NH2N* → NH2* + N* on Ru(0001)
functional: rev-vdW-DF2
remark: this method missed its lab check
activation energy from the adsorbed reactant: 0.51 eV

the reaction Mo((CH3)3CN)2Cl2* → Mo((CH3)3CN)2Cl* + Cl* on Mo(110)
functional: rev-vdW-DF2
remark: this method missed its lab check; it probably has a faster way to split; an earlier saddle may be higher
activation energy from the adsorbed reactant: 0.11 eV
E_TS relative to the gas-phase reactant: -5.42 eV